We ran HSE06-D3(BJ)//r2SCAN+rVV10 on the etch step (*Si)(*SiH)2SiF + H2O(g) → (*Si)(*SiH)SiF(OH) + *SiH2 (H2O breaking the Si-Si chain bond) on (110)-oriented silicon in which every top surface atom carries one H atom (lateral cell size: 1.25 nm²) (remark: not checked against measurements) and found that its E_ads of the reactant (negative if bound) is -0.20 eV and its E_rxn (product minus isolated reactants) is 0.10 eV.

We ran HSE06-D3(BJ)//r2SCAN+rVV10 with a ωB97M-V cluster correction on the etch step (*O)3SiCl + HCl(g) → (*O)2SiCl2 + *OH (HCl breaking the Si-O back bond) on SiO2(101) surface in the α-cristobalite phase with a silanol number of 4.9 OH/nm² (single silanols) (lateral cell size: 1.63 nm²) (remark: not checked against measurements) and found that its E_ads of the reactant (negative if bound) is -0.35 eV and its E_rxn (product minus isolated reactants) is 0.93 eV.